Task: estimate the PBEsol+DMFT result for KCaNb2O6 (Cmmm) (+4.5% shear strain between [010] and [001]).
Answer: largest lasting moment of a d shell in the paramagnet 0.124 μB, largest instantaneous moment of a d shell 1.420 μB and mass enhancement of the quasiparticles 1.141

Task: estimate the DFT-r2SCAN result for monoclinic SrMg5Te6 (C2/m).
Answer: mean electron mass 0.30 electron masses

Q: What does DFT-HSE06 give for monoclinic ordered Cs0.5Na0.5IO3 (Pm)?
A: The density is 4.179 g/cm³, the mean distance to the nearest neighbour is 1.988 Å, the lattice constant a is 4.661 Å, the lattice constant b is 6.591 Å, the lattice constant c is 6.547 Å and the β of the conventional cell is 92.67 °.

Task: estimate the DFT-r2SCAN result for rhombohedral Fe5Co2Pt (R3m).
Answer: net moment 2.33 μB per atom

Task: estimate the HSE06+D3 result for C3H12AlN (R3m) (at 3 GPa).
Answer: lattice constant a 8.662 Å, lattice constant c 6.131 Å, density 1.114 g/cm³ and mean distance to the nearest neighbour 1.228 Å

Q: What does DFT-HSE06 give for CdGa2AsPO7 (R3)?
A: The calculated band gap is 3.82 eV.

Q: What does MS0 give for In2Al3As3Sb2 (Imm2)?
A: The hole mass (harmonic mean over directions) is 0.176 m_e.

Q: What does DFT-PBEsol give for Pd12AuSn3 (P4/mmm) (+2% uniaxial strain along [001])?
A: The density of states within about 0.4 eV of the Fermi level is 0.739 states/eV per atom, the energy relative to the unstrained cell is 1.729 meV/atom and the uniaxial stress, positive in tension is 1.963 GPa.

Q: What does DFT-HSE06 give for rhombohedral Ag3CuSe2 (R-3m) (remark: doubtful: it includes the strain energy of another functional's geometry)?
A: The energy relative to the R32 structure is 42.45 meV/atom.

Q: What does DFT-r2SCAN give for orthorhombic CaHfSe3 (Amm2)?
A: The calculated band gap is 0.35 eV.

Q: What does TPSSh give for Cu2SrSnSe4 (I-42m) (at 2 GPa)?
A: The volume is 23.6 Å³ per atom.

Task: estimate the SevenNet-0+D3(BJ) (machine-learned potential) result for tetragonal HfGeN2O (I4mm) (remark: without LO-TO splitting).
Answer: top optical phonon 848 cm⁻¹